Computed values

ZnTiIrGa intermetallic (space group No. 216) | LDA | computed smallest direct gap 0.657 eV
In$_{7}$N$_{3}$Sb$_{4}$ (space group No. 146), P = 4 GPa | HISS+SOC (remark: doubtful) | computed band gap 0.44 eV
D03-ordered Fe$_{3}$Al, +3.6% isotropic strain within the (111) plane | HSE06 (remark: without LO-TO splitting) | top optical phonon 347 cm-1
LiSeAsS (space group No. 6) | rev-vdW-DF2 (remark: without LO-TO splitting) | top optical phonon 384 cm-1
Sr$_{5}$In intermetallic (space group No. 155) | PBEsol | energy of formation -0.03 eV/atom
CaLaCoNi intermetallic (space group No. 38) | PET-OMat-S (machine-learned potential) | volume 22.3 Å³/atom
IrPS (space group No. 198), [001] axis strained by +3.6%, remaining dimensions unchanged | r2SCAN | energy relative to the unstrained cell 25.70 meV/atom | uniaxial stress, positive in tension 14.35 GPa
zinc indium lead chloride (ZnIn$_{2}$PbCl$_{6}$) (space group No. 146) | HSE06 (remark: without LO-TO splitting) | top optical phonon 267 cm-1
barium gold silicide (BaAu$_{3}$Si) (space group No. 160) | PBEsol (remark: doubtful: the cell is unstable against strain in DFT) | elastic constant C11 117.8 GPa | elastic constant C12 109.4 GPa | elastic constant C13 58.70 GPa | elastic constant C33 97.05 GPa | elastic constant C44 -2.87 GPa
Y3Ga (space group Pm-3m) | AM05 | energy of formation -0.26 eV/atom
FeCu$_{2}$In$_{4}$ intermetallic (space group No. 139) | HSE06 (remark: not the ground state) | bulk modulus 66 GPa
MgZr2C (space group P63/mmc) | HSE06 | computed band gap 0.00 eV
Cs$_{3}$TaS$_{2}$Se$_{2}$ (space group No. 42) | HSE06 | volume 40.1 Å³/atom
Al$_{3}$As$_{2}$Sb (space group No. 119), (110) biaxial strain, ε$_{∥}$ = +2.25%, ε$_{⊥}$ = 0 | PET-OMat-S+D3(BJ) (machine-learned potential) | energy relative to the unstrained cell 10.93 meV/atom | mean in-plane stress, positive in tension 3.004 GPa
sodium lanthanum titanium oxide (NaLaTi$_{2}$O$_{6}$) (space group No. 146) | r2SCAN | elastic Debye temperature 529.8 K
cadmium manganese chloride (Cd$_{2}$MnCl$_{6}$) (space group No. 162) | optPBE-vdW | mean electron mass 0.62 m_e
SeS$_{2}$ (space group No. 5), +1% uniaxial strain parallel to [010] | r2SCAN+D3(BJ) | lattice constant a 7.657 Å | lattice constant c 4.591 Å | density 3.088 g/cm³ | mean distance to the nearest neighbour 2.108 Å | shortest distance from Se to its first shell of neighbours 2.234 Å | longest distance from Se to its first shell of neighbours 2.234 Å
MgO (space group Fm-3m), +2% uniaxial strain along [001] | optPBE-vdW | energy relative to the unstrained cell 2.538 meV/atom | uniaxial stress, positive in tension 4.296 GPa
rutile GeO$_{2}$, [001]–[100] shear strain: +1.8% | SOGGA (remark: without LO-TO splitting) | top optical phonon 822 cm-1; vs measured: unstrained GeO2 (rutile, P42/mnm): highest zone-centre phonon 870 cm⁻¹ (B2g Raman)
Ag2ZnGeS4 (space group I-42m) | PBEsol | hole mass (harmonic mean over directions) 0.242 m_e | shear modulus (Hill average) 21.83 GPa | Young's modulus (Hill average) 59.33 GPa | elastic constant C11 82.77 GPa | elastic constant C12 59.16 GPa
platinum palladium arsenide (PtPd$_{5}$As) (space group No. 123) | r2SCAN | density of states within about 0.2 eV of the Fermi level 0.590 states/eV per atom
Sn$_{2}$Ge$_{4}$SeTe$_{5}$ (space group No. 156) | HISS | mean electron mass 0.21 m_e
stannite Cu$_{2}$CdSnSe$_{4}$, +1.5% uniaxial strain parallel to [001] | r2SCAN | energy relative to the unstrained cell 0.617 meV/atom | uniaxial stress, positive in tension 0.557 GPa
YCu intermetallic (space group No. 194), at the lattice parameters of YPt | LDA | net moment 0.00 μB/atom